Calculated properties

| Crystal | Space group | Theory | Average volume per atom [Å³/atom] |
|---|---|---|---|
| Sc2Si | Pnma | r2SCAN | 20.4 |
| BrTa4Te | P4mm | r2SCAN+rVV10 | 21.1 |
| HgSi2O4Cl2 | P21/m | r2SCAN+rVV10 | 18.4 |
| F4K2ORe | P4/mmm | r2SCAN | 17.1 |
| AsCaHMg | P3m1 | PBE | 19.7 |
| AgLuTe2 | P2/m | r2SCAN+rVV10 | 30.3 |
| BaO6OsRu | P2/m | r2SCAN | 15.1 |
| Co6LaNi4Y | P6/mmm | r2SCAN | 14.0 |